Simulation summary

At the mBEEF level, Nb$_3$Ti$_3$C$_2$As$_2$ (Cm) (remark: doubtful: it includes the strain energy of another functional's geometry) shows an energy of mixing from Nb3CAs and Ti3CAs in the Cmcm structure of -12.21 meV/atom.